Computed values

* Pt8Ti [I4/mmm], germanium replacing platinum (next to 11 Pt and 1 Ti), 2.5% Ge: HSE06 hybrid DFT density of electronic states g(E) within roughly 0.4 eV on either side of the Fermi level 0.628 states/eV per atom
* LaMnAl3 [R-3m]: r2SCAN+rVV10 density of electronic states g(E) within roughly 0.4 eV on either side of the Fermi level 0.324 states/eV per atom
* IrTiSc [P31m], neutral vacant scandium site, 27-atom cell: GGA-PBEsol density of electronic states g(E) within roughly 0.4 eV on either side of the Fermi level 1.078 states/eV per atom
* Ru5Co [P-3m1], Ag substituting for Ru (site 5 of 5), 10% Ag: GGA-PBEsol (remark: doubtful) density of electronic states g(E) within roughly 0.4 eV on either side of the Fermi level 0.924 states/eV per atom, total spin magnetic moment of the cell 2.282 Bohr magnetons, maximum spin magnetic moment on a single atom 1.226 Bohr magnetons
* GaAlPtAg3 [Pm]: MS-B86bl density of electronic states g(E) within roughly 0.4 eV on either side of the Fermi level 0.275 states/eV per atom
* Sc4RhNi2Zn [R-3m], Cd substituting for Zn, 1 in 4: r2SCAN meta-GGA density of electronic states g(E) within roughly 0.4 eV on either side of the Fermi level 0.621 states/eV per atom
* ZnRh3La2 [R-3m], copper replacing zinc, 1 in 4: mTASK density of electronic states g(E) within roughly 0.4 eV on either side of the Fermi level 0.428 states/eV per atom
* Rh3Ti5 [Im-3m], cobalt replacing rhodium, 1 in 12: HISS density of electronic states g(E) within roughly 0.4 eV on either side of the Fermi level 0.740 states/eV per atom
* AlB2 [P6/mmm], Cr substituting for Al, 12.5% Cr: r2SCAN meta-GGA density of electronic states g(E) within roughly 0.4 eV on either side of the Fermi level 0.148 states/eV per atom, spin polarization near the Fermi level -7.39 %
* InAu2Y2 [P4/mbm]: r2SCAN+SOC density of electronic states g(E) within roughly 0.4 eV on either side of the Fermi level 0.548 states/eV per atom
* Hf3IrAl3Si2 [P31m], Sb substituting for Si, 1 in 6: HSE06 hybrid DFT density of electronic states g(E) within roughly 0.4 eV on either side of the Fermi level 0.502 states/eV per atom
* Pt6RhMn [I4/mmm], neutral antisite rhodium on the platinum sublattice (site 2 of 2), 32-atom cell: r2SCAN meta-GGA density of electronic states g(E) within roughly 0.4 eV on either side of the Fermi level 1.059 states/eV per atom, total spin magnetic moment of the cell 0.000 Bohr magnetons, maximum spin magnetic moment on a single atom 4.252 Bohr magnetons
* Ca6VO8 [Fm-3m]: GGA-PBEsol density of electronic states g(E) within roughly 0.4 eV on either side of the Fermi level 0.270 states/eV per atom, spin polarization near the Fermi level 98.71 %, maximum spin magnetic moment on a single atom 0.834 Bohr magnetons
* CuPtMg4 [I422], neutral antisite platinum on the copper sublattice, 48-atom cell: GGA-PBEsol density of electronic states g(E) within roughly 0.4 eV on either side of the Fermi level 0.384 states/eV per atom
* Sc5Ge3 [P63/mcm], tungsten replacing scandium (8-fold site), 1 in 20: GGA-PBEsol density of electronic states g(E) within roughly 0.4 eV on either side of the Fermi level 0.691 states/eV per atom
* SnAu2Ti [P4/mmm], neutral vacant titanium site, 32-atom cell: r2SCAN+D3(BJ)+SOC density of electronic states g(E) within roughly 0.4 eV on either side of the Fermi level 0.622 states/eV per atom
* In4NiPd [Fmmm], neutral vacant palladium site, 24-atom cell: r2SCAN meta-GGA density of electronic states g(E) within roughly 0.4 eV on either side of the Fermi level 0.423 states/eV per atom
* Ru3Nb2Ca [P4/mmm], manganese replacing ruthenium (14-fold site), 1 in 12: AM05 density of electronic states g(E) within roughly 0.4 eV on either side of the Fermi level 0.552 states/eV per atom
* V5Hf [P2/m]: LDA (VWN) density of electronic states g(E) within roughly 0.4 eV on either side of the Fermi level 1.591 states/eV per atom
* Cu3Co11 [P-6m2]: DFT-LDA density of electronic states g(E) within roughly 0.4 eV on either side of the Fermi level 0.970 states/eV per atom, spin polarization near the Fermi level -49.85 %, maximum spin magnetic moment on a single atom 1.608 Bohr magnetons
* Zr3Mn8Al [P3m1]: GGA-PBEsol density of electronic states g(E) within roughly 0.4 eV on either side of the Fermi level 1.210 states/eV per atom, spin polarization near the Fermi level 2.95 %, maximum spin magnetic moment on a single atom 0.711 Bohr magnetons
* Al2Ti5C3 [R-3m], indium replacing aluminum, 25% In: SCAN density of electronic states g(E) within roughly 0.4 eV on either side of the Fermi level 0.325 states/eV per atom
* Ga2NiRh4Mn [P4/mmm], cobalt replacing nickel, 1 in 4: r2SCAN+rVV10 density of electronic states g(E) within roughly 0.4 eV on either side of the Fermi level 0.437 states/eV per atom, spin polarization near the Fermi level -26.84 %, total spin magnetic moment of the cell 28.56 Bohr magnetons, maximum spin magnetic moment on a single atom 3.925 Bohr magnetons
* MnNi2Zn [Fm-3m]: GGA-PBEsol density of electronic states g(E) within roughly 0.4 eV on either side of the Fermi level 0.616 states/eV per atom, spin polarization near the Fermi level -22.02 %, maximum spin magnetic moment on a single atom 3.253 Bohr magnetons
* AlIn2Sc5 [I4/mmm], neutral vacant indium site, 32-atom cell: r2SCAN meta-GGA density of electronic states g(E) within roughly 0.4 eV on either side of the Fermi level 1.144 states/eV per atom
* VZrN2 [I41/amd], iron replacing vanadium, 1 in 8: r2SCAN meta-GGA (remark: not the ground state) density of electronic states g(E) within roughly 0.4 eV on either side of the Fermi level 0.484 states/eV per atom, spin polarization near the Fermi level 50.10 %, total spin magnetic moment of the cell 18.96 Bohr magnetons, maximum spin magnetic moment on a single atom 3.408 Bohr magnetons
* Ni7V [P-6m2], neutral vacant nickel site (site 1 of 3), 24-atom cell: PBEsol+SOC density of electronic states g(E) within roughly 0.4 eV on either side of the Fermi level 1.458 states/eV per atom, total spin magnetic moment of the cell 2.092 Bohr magnetons, maximum spin magnetic moment on a single atom 0.276 Bohr magnetons, magnitude of the largest atomic orbital magnetic moment 0.033 Bohr magnetons
* Co3Te4 [R-3m]: SOGGA density of electronic states g(E) within roughly 0.4 eV on either side of the Fermi level 0.930 states/eV per atom, spin polarization near the Fermi level -25.79 %, maximum spin magnetic moment on a single atom 0.744 Bohr magnetons
* NbHfPb2O6 [I4mm], neutral antisite niobium on the lead sublattice, 30-atom cell: MVS density of electronic states g(E) within roughly 0.4 eV on either side of the Fermi level 0.292 states/eV per atom
* Pt2LaSrP2 [P63/mmc], neutral interstitial platinum, 48-atom cell: SOGGA density of electronic states g(E) within roughly 0.4 eV on either side of the Fermi level 0.372 states/eV per atom
* Ga3AlNi2Y2 [Cm]: HSE06 hybrid DFT density of electronic states g(E) within roughly 0.4 eV on either side of the Fermi level 0.334 states/eV per atom, G_Hill 57.06 GPa, Hill-averaged Young's modulus 143.3 GPa, Γ-point frequency of the computational cell's topmost phonon branch 321.6 cm^-1, alloy formation enthalpy from the Cmcm parent compounds YNiGa2 and YNiAl2 -1.044 meV per atom, Poisson's ratio (Voigt–Reuss–Hill average) 0.256
* Mg3Pd4Al2 [P-3m1]: TM density of electronic states g(E) within roughly 0.4 eV on either side of the Fermi level 0.382 states/eV per atom